DFT results

Q: What does full matrix elements in PBEsol, on HSE06's bands give for RbTlS2 [I4/mcm] (carriers: electrons)?
A: The electron mobility from full matrix elements is 100 cm²/(V s).

Task: estimate the full matrix elements in PBEsol, on HSE06's bands result for Na$_{2}$CdO$_{2}$ [I4/mmm] (carriers: electrons).
Answer: electron mobility from full matrix elements 57 cm²/(V s)

Q: What does full matrix elements in PBEsol, on HSE06's bands give for CsRbSe [P4/nmm]?
A: The electron mobility from full matrix elements is 49 cm²/(V s).

Q: What does full matrix elements in PBEsol, on HSE06's bands give for 2H-LiNbS$_{2}$ (carriers: electrons)?
A: The electron mobility from full matrix elements is 140 cm²/(V s).